Simulation summary

gas-phase ligand exchange TiH(CH3)Cp2 + SiH4 → TiH2Cp2 + SiH3CH3
functional: r2SCAN-D4//ωB97X-D3(BJ)
remark: not checked against measurements
enthalpy of activation at 298 K (singlet pathway, from separated reactants): 50.6 kJ mol⁻¹

gas-phase silyl group transfer between VOCl₃ and SiHCl₃ producing VO(SiCl₃)Cl₂ and HCl
functional: r2SCAN-D4//ωB97X-D3(BJ)
remark: not checked against measurements
enthalpy of activation at 298 K (singlet pathway, from separated reactants): 163.6 kJ mol⁻¹

SiHCl₃ + Ga(CH₃)₃ → SiCl₃CH₃ + GaH(CH₃)₂ (gas-phase ligand exchange)
functional: CCSD(T)//ωB97X-D3(BJ)
remark: not checked against measurements; its basis overbinds saddles with such heavy atoms, so the barrier is probably too low
enthalpy of activation at 298 K (singlet pathway, from separated reactants): 97.6 kJ mol⁻¹

the gas-phase oxidative addition Rh(hfac)(CO)2 + CH3OH → RhH(CH3O)(hfac)(CO)2, hfac: hexafluoroacetylacetonate
functional: ωB97M-V//ωB97X-D3(BJ)
remark: this method missed its lab check on activation energies
enthalpy of activation at 298 K (singlet pathway, from separated reactants): 173.4 kJ mol⁻¹

formation of IrH(Me-amd)(CH₃O)(CO)₂ from Ir(Me-amd)(CO)₂ and CH₃OH by gas-phase oxidative addition, Me-amd: N,N'-dimethylacetamidinate
functional: PW6B95-D3(BJ)//ωB97X-D3(BJ)
remark: the same calculation in ωB97M-V missed its lab check on activation energies
enthalpy of activation at 298 K (singlet pathway, from separated reactants): 158.3 kJ mol⁻¹

Ga(CH₃)₂(NH₂) + NH₃ → Ga(CH₃)(NH₂)₂ + CH₄ (gas-phase protonolysis)
functional: PW6B95-D3(BJ)//ωB97X-D3(BJ)
remark: the same calculation in ωB97M-V missed its lab check on activation energies
enthalpy of activation at 298 K (singlet pathway, from separated reactants): 92.9 kJ mol⁻¹

gas-phase protolysis Ir(acac)3 + HI → Ir(acac)2I + Hacac, Hacac: acetylacetone (enol), acac: acetylacetonate
functional: ωB97M-V//ωB97X-D3(BJ)
remark: this method missed its lab check on activation energies
enthalpy of activation at 298 K (singlet pathway, from separated reactants): 89.5 kJ mol⁻¹

gas-phase addition pathway from Ta((CH₃)₃CN)(N(CH₃)₂)3 + Si₂H₆ to Ta(SiH₃NC(CH₃)₃)(N(CH₃)₂)3(SiH₃)
functional: ωB97M-V//ωB97X-D3(BJ)
remark: not checked against measurements; a lower saddle may exist
enthalpy of activation at 298 K (singlet pathway, from separated reactants): 118.9 kJ mol⁻¹

the gas-phase ligand exchange WH(O)F3 + AlH3 → WH2(O)F2 + AlH2F
functional: r2SCAN-D4//ωB97X-D3(BJ) (ωB97X-V for some structures)
remark: not checked against measurements; the saddle lies below the separated products
enthalpy of activation at 298 K (singlet pathway, from separated reactants): -84.9 kJ mol⁻¹

Sc(N(CH₃)₂)3 + Si₂H₆ → ScH(N(CH₃)₂)2 + CH₃N(CH₃)SiH₂SiH₃ (gas phase)
functional: PW6B95-D3(BJ)//ωB97X-D3(BJ)
remark: not checked against measurements; the saddle lies below the separated products
enthalpy of activation at 298 K (singlet pathway, from separated reactants): -25.6 kJ mol⁻¹

the gas-phase protolysis Ti(OH)2Br2 + H2O → Ti(OH)3Br + HBr
functional: PW6B95-D3(BJ)//ωB97X-D3(BJ)
remark: the same calculation in ωB97M-V missed its lab check on activation energies
enthalpy of activation at 298 K (singlet pathway, from separated reactants): 25.2 kJ mol⁻¹

BCl₂OCH₃ + CH₃OH → BCl(OCH₃)₂ + HCl (gas-phase protonolysis)
functional: PBE0-D3(BJ)//ωB97X-D3(BJ)
remark: the same calculation in ωB97M-V missed its lab check on activation energies
enthalpy of activation at 298 K (singlet pathway, from separated reactants): 16.2 kJ mol⁻¹

oxidative addition Ir(CH₂CHCH₂)(CO)₂(g) + H₂O(g) → IrH(CH₂CHCH₂)(OH)(CO)₂(g)
functional: PW6B95-D3(BJ)//ωB97X-D3(BJ)
remark: the same calculation in ωB97M-V missed its lab check on activation energies
enthalpy of activation at 298 K (singlet pathway, from separated reactants): 150.4 kJ mol⁻¹

gas-phase reaction CoCp(CO)2 + SiH(OSiH3)3 → CoH(CO)2 + Si(OSiH3)3(cyclo[CHCHCHCHCH]), second reactant: a molecular model of a hydride; surface modeled: silica
functional: ωB97M-V//ωB97X-D3(BJ)
remark: not checked against measurements; the saddle lies below the separated products
H(TS) − H(separated reactants) at 298 K on the triplet (S = 1) surface: 123.6 kJ mol⁻¹

the gas-phase silylation Ru(CH2CHCH2)2(cod) + SiH4 → Ru(CH2CHCH2)(SiH3)(cod) + CH3CHCH2, cod: 1,5-cyclooctadiene
functional: PW6B95-D3(BJ)//ωB97X-D3(BJ)
remark: not checked against measurements; part of the path wasn't followed, so the barrier may be higher
enthalpy of activation at 298 K (singlet pathway, from separated reactants): 74.9 kJ mol⁻¹

the gas-phase protolysis Ni(CH2CHCH2)Cp + HBr → NiCpBr + CH3CHCH2
functional: r2SCAN-D4//ωB97X-D3(BJ)
remark: the same calculation in ωB97M-V missed its lab check on activation energies
enthalpy of activation at 298 K (singlet pathway, from separated reactants): 35.8 kJ mol⁻¹